Computed values

crystal  symmetry  method  crystallographic density Dx [g/cc]  E_hull (compound itself excluded from the hull) [meV/atom]  cohesive energy Ec [eV atom⁻¹]
Be2F11H4Lu2N  P63, hexagonal  r2SCAN  4.32  77  5.03